First-principles data

Compound & Symmetry & Case & Method & Remark & Result \\
\hline
amorphous ternary oxide containing indium and zinc in a mole ratio of 2 to 1 & - & O atom (bonded to 3 In and 1 Zn at 2.04 to 2.27 Å), quenched structure 8, no defects & r²SCAN with semicore states & such values missed their lab check; a learned potential made the glass & ¹⁷O C_Q 2.22 MHz \\
wurtzite-type GaN with magnesium substituted on 25% and tin on 25% of the cation sites & - & stress-free, single Ga$_{24}$Mg$_{12}$Sn$_{12}$N$_{48}$ special quasirandom structure, lowest-barrier path found without constraints for polarization reversal in 48 formula units & HSE06 on r²SCAN+rVV10 geometries & not checked against measurements & polarization reversal barrier 85.1 meV per formula unit \\
fluorine substituting for oxygen in amorphous InGaZnO$_{4}$ generated with a cooling rate of 270 K/ps & - & O site, original bond lengths Ga–O 1.88 Å, In–O 2.18 Å, Ga–O 2.22 Å, In–O 2.30 Å & DD-PBE0 & a learned potential made the glass; not checked against measurements; one site in one model; may include the glass's own relaxation; includes a lasting rearrangement of the glass & (+/-) charge transition level below the CBM 0.40 eV \\
the aqueous oxidation of the Ge-Si bond of GeH(OH)2-SiH3 (a cluster model of SiGe) by H2O2 with F⁻ & - & 3 further explicit waters, etchant at 1 mol/L, its parts already together, multistep oxidation & r²SCAN-D4/SMD//B3LYP-D4 & this method missed its lab check; ωB97M-V's barriers for Ge and SiGe are far above those from measured etch rates & overall free-energy barrier ΔG‡ (25 °C, largest climb from the reactants or any earlier minimum) 59.5 kJ/mol; log10(k$_{Eyring}$/s⁻¹) per bond at 25 °C with 1 mol/L pre-associated etchant 2.4 \\
iridium monosilicide (IrSi) & Pnma & iridium-site iron, rich limits from the elemental reference phases or the onset of spontaneous vacancy formation, neglecting secondary compound phases & RPBE on r²SCAN geometries & not checked against measurements & solution energy of Fe under Ir-rich conditions, relative to bulk Fe 0.70 eV; solution energy of Fe under Si-rich conditions, relative to bulk Fe -0.63 eV \\
amorphous Ga-Zn oxide (Ga:Zn = 2:1) & - & Zn atom (bonded to 4 O; 3.16 Å from the defect) at an O vacancy (charge +2; the missing O was bonded to 2 Ga and 1 Zn; nearest metals Ga at 1.9 Å, Ga at 2.0 Å, Zn at 2.0 Å, Zn at 3.2 Å and Ga at 3.3 Å) & LAK on r²SCAN geometries & such values missed their lab check; a learned potential made the glass; includes a lasting rearrangement of the glass & ⁶⁷Zn quadrupole coupling constant (C_Q) -28.1 MHz \\
zinc-blende gallium monophosphide & - & gallium-site cadmium, charge -1, atom: P with 3 Ga at 2.32 Å and 1 Cd at 2.49 Å, 2.5 Å from the defect & r2SCAN & - & QTAIM atomic charge of P in the ground state -0.81 e; Bader charge difference Δq of P (defective minus pristine crystal) -0.01 e \\
heavily Ge-doped In$_{2}$O$_{3}$ (Ia-3) with 1.56% substitution on the In sublattice (4.8×10²⁰ cm⁻³) & - & ordered neutral dopants, site CN = 6 (O neighbors), undoped-host lattice (r2SCAN), site sym. -3, w/o SOC & r2SCAN & not checked against measurements; another form is close in energy, and other methods may prefer it & Fermi level referenced to the CBM in the charged, jellium-compensated undoped cell with as many conduction electrons 0.846 eV \\